Calculated properties

Within PET-OMat-S (machine-learned potential), Ba2ZrS2Se2 (I4/mmm) (remark: without LO-TO splitting) is found to have a top optical phonon of 319 cm⁻¹.

Within PBEsol, the magnesium copper silver antimonide Mg4CuAg3Sb4 (P-43m) is found to have an energy of formation of -0.26 eV per atom.

the calcium lanthanum gallium nitride Ca2LaGaN (P4/mmm) was studied in HSE06, where its density of states within about 0.2 eV of the Fermi level equals 0.777 states/eV per atom, its shear modulus (Hill average) equals 34.95 GPa, its Young's modulus (Hill average) equals 86.75 GPa, its elastic constant C11 equals 88.46 GPa, its elastic constant C12 equals 16.33 GPa and its elastic constant C13 equals 52.85 GPa.

the silver titanium indium oxide Ag2TiInO4 (C2/m) (with the lattice vectors of Ag2CrInO4) was studied in HSE06, where its net moment equals 0.00 μB per atom.

Within HSE06, intermetallic LaZnGa3 (I4mm) is found to have a volume of 20.1 Å³ per atom.

intermetallic Fe2MnCo5Al4 (I4/mmm) was studied in PBEsol, where its volume equals 11.4 Å³ per atom.

intermetallic HfAuAl (P63/mmc) was studied in r²SCAN, where its volume equals 17.8 Å³ per atom.

Within PBEsol, intermetallic TiTaHfRu3 (P3m1) is found to have an energy of formation of -0.59 eV per atom.